* beta-WB (space group Cmcm): DFT (r2SCAN) crystal density 15.62 g cm⁻³, crystal binding energy relative to isolated atoms 7.44 eV per atom, Fermi-level density of states 0.381 per eV per atom; vs lab value: density 16 g/cm³ (β); WB (tetragonal, I41/amd): cohesive energy 7.73 eV per atom (atomization energy from thermochemical data at 298 K)
* orthorhombic ordered TlTe₀.₅S₁.₅ (space group Pnma, no. 62): r2SCAN+rVV10 crystal density 6.43 g cm⁻³, decomposition energy ΔEd (compound minus competing phases) -35 meV per atom, crystal binding energy relative to isolated atoms 3.00 eV per atom
* tetragonal CdSn₂Te (space group I4̄2d, no. 122): r2SCAN+rVV10 crystal density 5.51 g cm⁻³, crystal binding energy relative to isolated atoms 2.57 eV per atom, Fermi-level density of states 0.014 per eV per atom
* ScNi3As2 (space group C2/m): DFT-LDA crystal density 7.75 g cm⁻³, decomposition energy ΔEd (compound minus competing phases) 7 meV per atom, Fermi-level density of states 0.53 per eV per atom
* rhombohedral Ba₃SeO₆ (space group R3̄, no. 148): DFT (r2SCAN) crystal density 6.15 g cm⁻³, decomposition energy ΔEd (compound minus competing phases) 2 meV per atom, crystal binding energy relative to isolated atoms 4.79 eV per atom
* orthorhombic Hf₂B₃ (space group Cmcm, no. 63): r2SCAN+rVV10 crystal density 11.74 g cm⁻³, decomposition energy ΔEd (compound minus competing phases) 6 meV per atom, crystal binding energy relative to isolated atoms 7.44 eV per atom, Fermi-level density of states 0.23 per eV per atom
* AuCu3-type NdPt₃: DFT (r2SCAN) crystal density 16.67 g cm⁻³, decomposition energy ΔEd (compound minus competing phases) 71 meV per atom, Fermi-level density of states 0.65 per eV per atom
* Hf3B4 (space group Immm): DFT (r2SCAN) crystal density 11.84 g cm⁻³, crystal binding energy relative to isolated atoms 7.17 eV per atom, Fermi-level density of states 0.241 per eV per atom
* monoclinic PrCuS₂ (space group P2₁/c, no. 14): DFT (r2SCAN) crystal density 5.49 g cm⁻³, decomposition energy ΔEd (compound minus competing phases) -32 meV per atom
* tetragonal YNbGe (space group P4/nmm, no. 129): DFT (r2SCAN) crystal density 6.63 g cm⁻³, decomposition energy ΔEd (compound minus competing phases) -37 meV per atom, crystal binding energy relative to isolated atoms 5.57 eV per atom, Fermi-level density of states 0.32 per eV per atom
* thortveitite-type In2Ge2O7 (space group C2/m): DFT (r2SCAN) crystal density 5.66 g cm⁻³, decomposition energy ΔEd (compound minus competing phases) -5 meV per atom, crystal binding energy relative to isolated atoms 4.79 eV per atom
* cubic MoGe (space group P2₁3, no. 198): r2SCAN+rVV10 crystal density 9.19 g cm⁻³, decomposition energy ΔEd (compound minus competing phases) 72 meV per atom, crystal binding energy relative to isolated atoms 5.13 eV per atom, Fermi-level density of states 0.67 per eV per atom
* monoclinic MnPt₂Se₆ (space group C2/m, no. 12): r2SCAN+rVV10 crystal density 7.56 g cm⁻³, decomposition energy ΔEd (compound minus competing phases) 22 meV per atom, crystal binding energy relative to isolated atoms 4.02 eV per atom, Fermi-level density of states 0.05 per eV per atom
* tetragonal CaCu₂O₄ (space group I4₁/amd, no. 141): r2SCAN+U+rVV10 crystal density 4.37 g cm⁻³, decomposition energy ΔEd (compound minus competing phases) 153 meV per atom
* K2GeSe3 (space group P-1): r2SCAN+rVV10 crystal density 3.49 g cm⁻³, decomposition energy ΔEd (compound minus competing phases) -10 meV per atom, crystal binding energy relative to isolated atoms 3.34 eV per atom; vs lab value: density 3.48 g/cm³ (triclinic, directly measured density)
* tetragonal Cu₂ZnGeTe₄ (space group I4̄, no. 82): r2SCAN+rVV10 crystal density 6.02 g cm⁻³, decomposition energy ΔEd (compound minus competing phases) 11 meV per atom, crystal binding energy relative to isolated atoms 3.21 eV per atom, Fermi-level density of states 0.01 per eV per atom; vs lab value: Cu2ZnGeTe4 (stannite, I-42m): density 6.067 g/cm³ (300 K, X-ray)
* rhombohedral CuMg₈Al₁₅O₃₂ (space group R3̄m, no. 166): PBE0 crystal density 3.69 g cm⁻³, decomposition energy ΔEd (compound minus competing phases) 9 meV per atom
* hexagonal Ti₆CoAs₂ (space group P6̄2m, no. 189): DFT (r2SCAN) crystal density 5.91 g cm⁻³, decomposition energy ΔEd (compound minus competing phases) 13 meV per atom, crystal binding energy relative to isolated atoms 5.00 eV per atom, Fermi-level density of states 0.58 per eV per atom
* LiAlTe2 (space group I-42d): optB86b-vdW crystal density 4.01 g cm⁻³, decomposition energy ΔEd (compound minus competing phases) -47 meV per atom
* rock-salt scandium monobismuthide: r2SCAN+rVV10 crystal density 7.88 g cm⁻³, decomposition energy ΔEd (compound minus competing phases) 6 meV per atom, crystal binding energy relative to isolated atoms 4.24 eV per atom, Fermi-level density of states 0.16 per eV per atom
* orthorhombic Hf₃GeN (space group Cmcm, no. 63): DFT (r2SCAN) crystal density 12.82 g cm⁻³, decomposition energy ΔEd (compound minus competing phases) -19 meV per atom, crystal binding energy relative to isolated atoms 6.77 eV per atom, Fermi-level density of states 0.40 per eV per atom
* rhombohedral Ca₃Lu₄O₉ (space group R3, no. 146): r2SCAN+rVV10 crystal density 7.02 g cm⁻³, decomposition energy ΔEd (compound minus competing phases) 101 meV per atom, crystal binding energy relative to isolated atoms 6.74 eV per atom
* TlTbTe4 (space group P4/nbm): DFT (r2SCAN) crystal density 7.14 g cm⁻³, decomposition energy ΔEd (compound minus competing phases) 11 meV per atom
* monoclinic Ti₂Nb₅Mo₄ (space group C2/m, no. 12): DFT (r2SCAN) crystal density 8.49 g cm⁻³, decomposition energy ΔEd (compound minus competing phases) 31 meV per atom, crystal binding energy relative to isolated atoms 5.90 eV per atom, Fermi-level density of states 1.08 per eV per atom
* AgHg2AlSe4 (space group I-42m): DFT (r2SCAN) crystal density 6.56 g cm⁻³, decomposition energy ΔEd (compound minus competing phases) 8 meV per atom, crystal binding energy relative to isolated atoms 2.68 eV per atom
* HgSn(BO3)2 (space group R-3): r2SCAN+rVV10 crystal density 6.64 g cm⁻³, decomposition energy ΔEd (compound minus competing phases) 1 meV per atom, crystal binding energy relative to isolated atoms 5.38 eV per atom
* cubic HfMnFe₄ (space group F4̄3m, no. 216): DFT (r2SCAN) crystal density 9.48 g cm⁻³, decomposition energy ΔEd (compound minus competing phases) 0 meV per atom, crystal binding energy relative to isolated atoms 4.86 eV per atom, Fermi-level density of states 0.57 per eV per atom
* AlSiSe3 (space group P-31m): r2SCAN+rVV10 crystal density 4.25 g cm⁻³, decomposition energy ΔEd (compound minus competing phases) 1 meV per atom, crystal binding energy relative to isolated atoms 4.06 eV per atom
* cubic SrNb₂O₆ (strontium metaniobate) (space group Pm3̄, no. 200): r2SCAN+rVV10 crystal density 4.99 g cm⁻³, decomposition energy ΔEd (compound minus competing phases) 89 meV per atom, crystal binding energy relative to isolated atoms 6.71 eV per atom; vs lab value: SrNb2O6 (monoclinic, P21/c): density 5.11 g/cm³ (298 K)
* Zr5VSb2 (space group I4/mcm): DFT (r2SCAN) crystal density 7.16 g cm⁻³, decomposition energy ΔEd (compound minus competing phases) 6 meV per atom, crystal binding energy relative to isolated atoms 5.34 eV per atom, Fermi-level density of states 0.86 per eV per atom
* trigonal Zn₁₈NiW₁₇N₃₆ (space group P3m1, no. 156): DFT (r2SCAN) crystal density 11.40 g cm⁻³, decomposition energy ΔEd (compound minus competing phases) 107 meV per atom, crystal binding energy relative to isolated atoms 5.06 eV per atom
* SrAgSb (space group P63/mmc): DFT (r2SCAN) crystal density 6.14 g cm⁻³, decomposition energy ΔEd (compound minus competing phases) -98 meV per atom, crystal binding energy relative to isolated atoms 3.28 eV per atom